Simulation summary

| Formula | Case | Theory | Remark | Harmonic frequency [cm^-1] |
|---|---|---|---|---|
| α-cristobalite SiO2(101) surface with 4.9 single silanol groups per nm² | band of the torsion of OH bonded to Hf (mixed with the skeletal bend at Hf bonded to Cl and four O; the lower in wavenumber of 2 such; one mode per cell) at the reacting site before the step O-HfCl(OH)2* + H2O → O-Hf(OH)3* + HCl (earlier: HfCl4 binds at O-H and loses Cl as HCl, then H2O replaces the grafted group's Cl with OH, releasing HCl (twice)), lateral cell size 1.6 nm² | rev-vdW-DF2 | such values missed their lab check in r2SCAN+rVV10; less sure, as it couples to atoms that were held | 307 |